r²SCAN+rVV10 run on Co(SCN)2 (space group P-1) finished: net moment = 0.00 μB per atom
r2SCAN run on As₂Ca₂Cu (space group P6₃/mmc) finished: density = 4.29 g/cm³, energy above competing phases = 90 meV/atom, cohesive energy = 3.76 eV/atom, states at Fermi level = 0.54 per eV per atom